DFT results

1. Fe2Pd3Ni3 [Pmmm, #47], -3% biaxial strain in (001), no Poisson relaxation: HISS average DOS within approximately ±0.2 eV of the Fermi level 0.239 states/eV per atom, spin polarization near the Fermi level -21.03 %, largest local spin magnetic moment μ_spin 3.509 Bohr magnetons
2. In2B4PSb5 [P3m1]: vdW-DF-cx average DOS within approximately ±0.4 eV of the Fermi level 0.308 states/eV per atom